DFT results

With PBEsol on r²SCAN+rVV10 geometries, we obtain for a wurtzite-phase GaN(0001) film with top and bottom MoSi₂(110) electrodes shorted together (8 cation planes thick, tetragonal MoSi2 strained to fit the film, single domain) (remark: not checked against measurements; the electrode is strained by up to 5.8%; an electrode reconstructed; an interface reacted) an E_⊥ in the film (normal to the film plane, negative if opposing P) of 3.2 MV/cm.